## SnWO4 (P213)
r2SCAN results
centroid of the Sn-projected phonon DOS: 119 1/cm
centroid of the W-projected phonon DOS: 195 1/cm
centroid of the O-projected phonon DOS: 423 1/cm